Calculated properties

When BaPd2GeSe4 in I-42m is calculated with r2SCAN+rVV10, the formation enthalpy is -0.81 eV per atom.
When Fe3PdP4 in Pm is calculated with r2SCAN meta-GGA, the formation enthalpy is -0.36 eV per atom.
When Ba5Au2 in C2/c is calculated with r2SCAN meta-GGA, the formation enthalpy is -0.48 eV per atom.
We ran r2SCAN meta-GGA on ZrSbH in P-6m2 and found that its formation enthalpy is -0.75 eV per atom.